Simulation summary

r²SCAN+rVV10 predicts that C7H4CdN4O3 [P21/c] has an elastic constant (C11) of 52.8 GPa, an elastic constant (C12) of 27.4 GPa, an elastic constant (C13) of 32.2 GPa, an elastic constant (C22) of 27.2 GPa, an elastic constant (C23) of 24.0 GPa and an elastic constant (C33) of 46.9 GPa.

r2SCAN meta-GGA gives Au7Cu2Pd2 [Immm] a formation energy of -0.01 eV per atom.